r²SCAN+rVV10 gives Sn3PtS6Se2 [No. 156] (remark: doubtful: it includes the strain energy of another functional's geometry) a formation enthalpy of -0.52 eV/atom.
PET-OMat-S (machine-learned potential) gives Li2MgSnS4 [No. 10] a formation enthalpy of -1.02 eV/atom.
DFT (PBEsol) gives Cd2SnSiSb4 [No. 121] a formation enthalpy of 0.08 eV/atom.
WC gives Y6InSnC2 [No. 225] a formation enthalpy of -0.70 eV/atom.
r2SCAN meta-GGA predicts that Pt5Au [Cmmm] has a formation enthalpy of 0.04 eV/atom.
OFR2 gives Ti2Li [No. 139] a formation enthalpy of 0.15 eV/atom.
MACE-MPA-0 (machine-learned potential) gives Ti4RhAu [No. 123] a formation enthalpy of -0.50 eV/atom.
DFT (PBEsol) gives NiZn4Cu2 [No. 139] a formation enthalpy of -0.09 eV/atom.
RPA@r²SCAN gives LiGeN [No. 186] a formation enthalpy of -0.35 eV/atom.
optB88-vdW gives CaGe2Ir2 [No. 139] a formation enthalpy of -0.51 eV/atom.
HSE06 hybrid DFT gives RbTlS [No. 156] (remark: doubtful: it includes the strain energy of another functional's geometry) a formation enthalpy of -0.73 eV/atom.
DFT-LDA predicts that Sr6N2BiSb [Fm-3m] has a formation enthalpy of -1.12 eV/atom.
SCAN+rVV10 predicts that Y6Al2N [No. 225] has a formation enthalpy of -0.66 eV/atom.
r2SCAN meta-GGA gives Zn3HgSe2STe [No. 6] a formation enthalpy of -0.61 eV/atom.
TM predicts that Ti4ZnAlN2 [No. 187] has a formation enthalpy of -1.16 eV/atom.
HSE06+D3(BJ) predicts that NbVO5 [No. 31] has a formation enthalpy of -2.44 eV/atom.
RPA@r²SCAN gives ZnN [No. 216] a formation enthalpy of 0.72 eV/atom.
SevenNet-l3i5 (machine-learned potential) gives BiSbO3 [No. 33] a formation enthalpy of -1.28 eV/atom.
DFT (PBEsol) predicts that BaZnBiF [P4/nmm] has a formation enthalpy of -1.72 eV/atom.
DFT (PBEsol) gives InGa5N4As2 [No. 1] a formation enthalpy of -0.22 eV/atom.
vdW-DF-cx predicts that Hf2SnNbSe8 [No. 156] (remark: doubtful: it includes the strain energy of another functional's geometry) has a formation enthalpy of -0.94 eV/atom.
PET-OMat-S (machine-learned potential) gives W3Zn [Pm-3n] a formation enthalpy of 0.28 eV/atom.
DFT (PBEsol) gives Zr2TiHfO8 [No. 44] a formation enthalpy of -3.42 eV/atom.
PET-MAD-S 1.6 (machine-learned potential) predicts that CdHg3SSeTe2 [Cm] has a formation enthalpy of -0.32 eV/atom.